Simulation summary

- Sn3GeO8 in Pmmm: SCAN theoretical largest spacing between adjacent energy levels near the Fermi level 1.301 eV, theoretical occupied-unoccupied gap 1.301 eV
- rock-salt InN in Fm-3m, No. 225, Si-on-N substitution, 1 in 16: DFT-PBE (remark: doubtful: the moment doesn't fit the electron count, so bands are partly filled on this k-mesh) net μ_spin per cell 0.777 μ_B, largest single-site spin moment (m_max) 0.075 μ_B